According to HSE06 + spin-orbit coupling, a GaAs/MgS heterostructure, pseudomorphic on Ge(110) (remark: this method failed a lab check: barrier for electrons) has an electron barrier from the first layer into the second of 0.539 eV.
According to HSE06 + spin-orbit coupling, a MgS/CdS heterostructure, pseudomorphic on Cd0.5Mg0.5S(001) has an electron barrier from the first layer into the second of -1.46 eV, a hole barrier from the first layer into the second of -0.866 eV, a calculated first layer's gap of 4.41 eV and a calculated second layer's gap of 2.08 eV.
According to HSE06 + spin-orbit coupling, a Ga0.4375Al0.5625N/Ga0.9375Al0.0625N heterostructure, pseudomorphic on GaN(0001) has an electron barrier from the first layer into the second of -0.585 eV, a calculated first layer's gap of 4.22 eV and a calculated second layer's gap of 3.35 eV.
According to HSE06 + spin-orbit coupling, an In0.125Al0.3125Ga0.5625As/AlAs heterostructure, pseudomorphic on GaAs(001) has an electron barrier from the first layer into the second of -0.0637 eV, a hole barrier from the first layer into the second of 0.465 eV, a calculated first layer's gap of 1.57 eV and a calculated second layer's gap of 1.97 eV.
According to HSE06 + spin-orbit coupling, Al0.9375Ga0.0625As0.1875Sb0.8125/Al0.75Ga0.25Sb on GaSb(001) has an electron barrier from the first layer into the second of 0.107 eV, a hole barrier from the first layer into the second of -0.180 eV, a calculated first layer's gap of 1.42 eV and a calculated second layer's gap of 1.35 eV.
At the HSE06 + spin-orbit coupling level, a GaP/GaP0.8125As0.1875 heterostructure, pseudomorphic on GaP(001) shows an electron barrier from the first layer into the second of -0.0111 eV, a hole barrier from the first layer into the second of -0.165 eV, a calculated first layer's gap of 2.22 eV and a calculated second layer's gap of 2.04 eV.
According to HSE06 + spin-orbit coupling, a Cd0.8125Zn0.1875Se/Cd0.5625Mg0.4375S0.75Se0.25 heterostructure, pseudomorphic on InP(001) has an electron barrier from the first layer into the second of 0.476 eV, a hole barrier from the first layer into the second of 0.755 eV, a calculated first layer's gap of 1.46 eV and a calculated second layer's gap of 2.69 eV.
At the HSE06 + spin-orbit coupling level, Al0.1875Ga0.8125N/In0.0625Al0.1875Ga0.75N on Al0.1875Ga0.8125N(0001) shows an electron barrier from the first layer into the second of -0.185 eV, a calculated first layer's gap of 3.60 eV and a calculated second layer's gap of 3.33 eV.
According to HSE06 + spin-orbit coupling, Al0.6875Ga0.3125N/AlN on AlN(0001) has an electron barrier from the first layer into the second of 0.560 eV, a calculated first layer's gap of 4.80 eV and a calculated second layer's gap of 5.64 eV.
At the HSE06 + spin-orbit coupling level, a Sn0.125Ge0.875/Si0.375Ge0.53125Sn0.09375 heterostructure, pseudomorphic on Ge0.9Sn0.1(001) shows an electron barrier from the first layer into the second of 0.0682 eV, a hole barrier from the first layer into the second of 0.222 eV, a calculated first layer's gap of 0.280 eV and a calculated second layer's gap of 0.570 eV.
At the HSE06 + spin-orbit coupling level, a Ga0.8125Al0.1875N/Al0.625In0.375N heterostructure, pseudomorphic on GaN(0001) shows an electron barrier from the first layer into the second of -0.613 eV and a calculated first layer's gap of 3.57 eV.
At the HSE06 + spin-orbit coupling level, an In0.0625Ga0.9375P0.1875Sb0.8125/CdSe heterostructure, pseudomorphic on Cd0.75Mg0.25Se(110) (remark: this method failed a lab check: barrier for electrons) shows an electron barrier from the first layer into the second of -0.439 eV.